DFT results

PBEsol gives Ag at the (10-12)[1-210] symmetric tilt grain boundary in hcp Ru (boundary loaded with 1.46 solute atoms per nm²) (remark: the same calculation in r2SCAN missed its lab check) a min. E_seg, E(most stable segregation site) − E(most stable site in bulk Ru) of -0.59 eV.